Computed values

1. S₇SeSn₄ (P3m1, trigonal): DFT (LDA) (remark: doubtful: it includes the strain energy of another functional's geometry) formation energy -0.49 eV/atom
2. HfO₆Pb₂Zr (P4/mmm, tetragonal): DFT (r2SCAN) average volume per atom 14.1 Å3/atom
3. O₈Si₃Zr (C2, monoclinic): DFT-PBEsol average volume per atom 18.0 Å3/atom
4. Ba₃CdO₉V₂ (P-3m1, trigonal): SevenNet-0 (machine-learned potential) lowest ω_opt(Γ) (< 0 if imaginary) -248.7 cm⁻¹